Calculations on S on O's site next to a vacancy of O in monoclinic HfO2 in P21/c with HSE06 (remark: a level of S_O–v_O may be missing) yield a metastable acceptor level (0/−) above E_v of 5.35 eV, a metastable acceptor level (0/−) below E_c of 0.33 eV, a metastable double acceptor level (−/2−) above E_v of 5.35 eV and a metastable double acceptor level (−/2−) below E_c of 0.34 eV.